{"formula": "Zn2Pt3O8", "sg": "C2/m, no. 12", "xc": "HSE06", "calculated direct band gap [eV]": 2.93, "calculated band gap including spin-orbit coupling [eV]": 2.87, "calculated minimum direct band gap with spin-orbit coupling [eV]": 3.00}